Computed values

Crystal, Case, Functional, Remark, Result
Si, "complex formed by a fluorine interstitial defect and an oxygen interstitial defect, charge 0, spin 1/2, about Cs symmetry, nucleus: O with 2 Si at 1.61 to 1.65 Å, part of the defect, 3.42 Å from the atom with the most spin", r2SCAN on HSE06 geometries, this charge is never the stable one, ¹⁷O CQ -4.08 MHz; ∫(ρ↑ − ρ↓) dV over the atom's Voronoi cell 0.006 electrons
the gas-phase dissociative ionization e⁻ + FeF2(CO)2 → FeF(CO)2⁺ + F + 2 e⁻, -, ωB97M-V//ωB97X-D3(BJ), not checked against measurements, thermochemical reaction threshold ΔE(0 K) 12.17 eV
amorphous Si₃N₄ with 4.3 NH₂ and 4.3 NH per 100 Å² of surface, "full inhibitor layer of (3-aminopropyl)triethoxysilane (bound by APTES → SiC9H22NO3* + H*, opening a bond of the surface), A = 1.16 nm², θ = 1.7 molecules nm⁻²", r2SCAN+rVV10, one patch of a glass that a learned potential made; sensitive to the site; the slab has a lower form; this layer may not form, "mean nitrogen-silicon bond length to the surface 1.72 Å; mean fragment charge (Bader) for the largest adsorbed piece of a molecule -0.82 e; change in the surface-normal dipole moment per cell compared with the uninhibited surface, positive if its positive end is on the vacuum side 0.00 e Å"
gaseous GaCl(OH2), name: aquachlorogallium, ωB97X-D3(BJ), -, stockholder (Hirshfeld) charge on Ga 0.23 e; stockholder (Hirshfeld) charge on Cl -0.34 e; Hirshfeld charge on the aqua ligand 0.10 e
clean α-Al₂O₃(0001), "surface O atom (bonded to 3 Al, and to Zr of the adsorbate; 0.1 Å below the adsorbate-free surface's top heavy atom; one of 2 alike) beside intact adsorbed ZrCp(NMe2)3, surface coverage 0.73 nm⁻²", r2SCAN+rVV10, "partly dissociated, with a bond stretched by over 18%; at best metastable, as a reacted form is lower", d_min(O–Al) 1.77 Å; maximum O–Al bond length 1.93 Å; r(O_surf–Zr_ads) 2.72 Å
gas-phase reaction LaCp3(NH3) → LaCp3 + NH3, -, a collision-limit estimate on ωB97M-V//PBE0-D3(BJ), not checked against measurements, upper bound on log10(k∞/s⁻¹) at 200 °C 8.3; upper bound on log10(k∞/s⁻¹) at 300 °C 9.7; upper bound on log10(k∞/s⁻¹) at 400 °C 10.7
"180° domain wall parallel to (314̄0) in MgTe (wurtzite, P6_3mc)", "IDB* wall with one kink per 3.5 unit cells, moving by kink propagation, -3% biaxial strain in the basal plane", DFT (PBEsol), not checked against measurements, "areal energy density of the domain wall 92.3 mJ/m²; Peierls barrier of the domain wall per unit area 48.2 mJ/m²; domain-to-domain polarization change, ΔP 95.7 μC/cm²"
dissociation of adsorbed PF₃ into adsorbed PF₂ and F on Ru(0001), -, optB88-vdW//rev-vdW-DF2, not checked against measurements, ΔrE for separately adsorbed species -0.01 eV
amorphous In-Zn-O with In:Zn = 1:1, "O atom (bonded to 3 In and 1 Zn; 3.45 Å from the defect) at an O vacancy holding one H (charge +1; as H on metal; the missing O was bonded to 2 In and 1 Zn; nearest metals In at 2.0 Å, Zn at 2.1 Å, In at 2.2 Å, In at 3.1 Å and Zn at 3.7 Å)", HSE06 on r2SCAN geometries, such values missed their lab check; a learned potential made the glass, ¹⁷O quadrupole coupling constant (C_Q) -2.61 MHz
regular Si-Si bond with added N near the interface of nitrided SiO2 on Si(001), "1.2 Å deep in Si, measured from interface 1", TASK, one site in one model; shallow levels aren't counted, "stable defect charge at EF − EV = 0, with EV that of Si 0.00 e; charge state of lowest formation energy at the Si conduction band minimum -1 e"
Ru in place of one Si atom 4.4 Å below the Si-terminated C54-TiSi2(111) surface, axes a < b < c, r2SCAN+rVV10 on rescaled rev-vdW-DF2 geometries, the same calculation in rev-vdW-DF2 missed its lab check on pure metals; the clean surface is partly reconstructed, "E_sub (Ru replacing Si, solid Ru and Si as references) 1.05 eV"
wurtzite GaN with Ca on 25% of the cation sites and Zr on 25% of the cation sites, "stress-free, one quasi-random Ga24Ca12Zr12N48 cell, single domain", DFT-LDA, the same calculation in r2SCAN+rVV10 missed its lab check, "piezoelectric charge constant d33 51.0 pm/V; piezoelectric charge constant d31 -18.1 pm/V; piezoelectric charge constant d15 -4.6 pm/V; film piezoelectric modulus d33,f under substrate clamping, along c 20.04 pm/V"